Simulation summary

## manganese at the Σ13 (431) symmetric tilt boundary about the [-111] axis in fcc copper, on Cu sites, solute coverage 3.07 atoms/nm²
r2SCAN + Landauer transport results
remark: this method missed its lab check on pure metals' clean boundaries; the functionals differ widely on the added resistance; what a magnetic solute adds depends strongly on the functional; may not be converged
spin-up RA product: 0.297 fΩ m²
AR_↓: 0.443 fΩ m²

## W_4 cluster adsorbed on Ru(0001), lowest-energy 3D or upright configuration
r2SCAN+rVV10 results
minimum W–W distance within the cluster: 2.44 Å
distance to the nearest surface Ru atom: 2.45 Å
cluster charge by Bader (QTAIM) partitioning: 1.38 e
Σm_Hirshfeld over the cluster atoms (spin only): 0.0 Bohr magnetons
E_adh (vs. isolated cluster at its as-adsorbed geometry, positive if bound): 15.64 eV

## ScAl7N8 (space group Cm), S on N's site, an ordered alloy, on the 2a site with 4 Al neighbours at a mean 1.94 Å
DFT-HSE06 results
remark: a lower state may be missing; a further charge may be stable; this method missed its lab check
maximum stable charge state: 1 e
q_min (lowest stable charge state): 0.00 e

## gas-phase reaction NbCl5 + H2 → NbHCl4 + HCl
transition-state theory on r2SCAN-D4//PBE0-D3(BJ) results
remark: not checked against measurements; the saddle lies below the separated products
decadic logarithm of the rate per molecule (s⁻¹) at T = 200 °C with 100 Pa of the co-reactant: -7.2
decadic logarithm of the rate per molecule (s⁻¹) at T = 300 °C with 100 Pa of the co-reactant: -5.2
decadic logarithm of the rate per molecule (s⁻¹) at T = 400 °C with 100 Pa of the co-reactant: -3.8

## a-In–Ga–Zn–O with cation ratio In:Ga:Zn = 2:1:2, In atom (with a share of the trapped electrons; neighbours O at 2.13, 2.17, 2.24 and 2.41 Å; nearest metal Zn at 2.53 Å; 2.88 Å from the defect) at interstitial H (charge -1; as a hydroxyl; nearest metals Zn at 2.6 Å, In at 2.7 Å, In at 2.7 Å, Zn at 2.9 Å and In at 2.9 Å)
DFT-r2SCAN results
remark: a learned potential made the glass; it may ionize in a larger cell; metals trap two of the electrons, and in HSE06 such forms are almost never as stable as charge +1
change in s-orbital occupation in the atomic sphere relative to the same atom in the defect-free structure: 0.16

## C:HfO2 in the antipolar Pbca phase, 6.25 cation% C, zero stress, one Hf30C2O64 special quasirandom structure (SQS)
HSE06 on r2SCAN+rVV10 geometries results
remark: not checked against measurements
energy difference from the polar Pca2_1 phase, E − E(Pca2_1): -4.3 meV per formula unit

## aqueous conversion of [CrCl2(OH)2(H2O)2]⁻ (octahedral, quartet) to [CrCl2(OH)2(H2O)]⁻ (square pyramidal, quartet), water gained or lost referenced to the liquid
PBE0-D3(BJ)/SMD//B3LYP-D4 with no outer waters results
remark: not checked against measurements
standard-state Gibbs free energy change (25 °C): 15.7 kJ mol⁻¹

## gas-phase dissociative ionization e⁻ + Si(SiMe3)F3 → SiF3 + SiMe3⁺ + 2 e⁻
r2SCAN-D4//ωB97X-D3(BJ) results
remark: not checked against measurements
Eth (thermochemical, 0 K): 9.77 eV

## single Ru adatom on Si(111), with one CH3 on each top Si atom, without surface reaction
rev-vdW-DF2 results
remark: the same calculation in r2SCAN+rVV10 missed its lab check; may include a change of the surface itself; an atom lies within the surface
energy released on adsorbing a free atom from vacuum (positive if exothermic): 5.13 eV

## amorphous InGaZnO4 of low density (5.53 g/cm³), Zn atom (bonded to 4 O and 1 H; to 4 O without the defect; 1.81 Å from the defect) at an O vacancy holding two H (charge 0; as two H on metals; the missing O was bonded to 3 In and 1 Ga; nearest metals Ga at 1.9 Å, In at 2.3 Å, In at 2.4 Å, In at 2.8 Å and In at 3.6 Å)
HSE06 on r2SCAN geometries results
remark: such values missed their lab check; a learned potential made the glass; includes a lasting rearrangement of the glass; the sign means little, as η is near 1
electric quadrupole interaction constant C_Q(⁶⁷Zn): 7.1 MHz

## 4H-SiC (space group P63mc), Na on C's site, on the 2b site with 4 Si neighbours at a mean 1.88 Å
DFT-HSE06 results
remark: the host's gap may be too narrow
triple donor level (3+/2+) above Ev: 1.14 eV
triple donor level (3+/2+) below Ec: 2.00 eV
double donor level (2+/+) above Ev: 1.58 eV
double donor level (2+/+) below Ec: 1.56 eV

## amorphous Al2O3 sandwiched between two Ru(0001) electrodes, model's 4 O atoms bonded to two Al and one Ru in the amorphous Al2O3 in a stack
PBEsol on r2SCAN geometries results
remark: atoms' shifts narrowly missed their lab check; one small model of the interface; the stack has a lower, rebuilt form; the shift's zero is unsure by a few tenths of an eV
O 1s ΔBE (initial state, mean) vs. the a-Al2O3 average at 3–5.5 Å from the metal: -0.03 eV
lowest initial-state O 1s chemical shift referenced to the mean peak position in amorphous Al2O3 between 3 and 5.5 Å from the metal: -0.26 eV
O 1s ΔBE (initial state, max) vs. the a-Al2O3 average at 3–5.5 Å from the metal: 0.22 eV